Calculations on the Mg-Al compound Mg₆Al₇ (space group R3̄m, #166) with r²SCAN yield a −ΔE_rxn for F₂ uptake of 11.48 eV per molecule and a first-step gravimetric F₂ capacity of 68.1 %.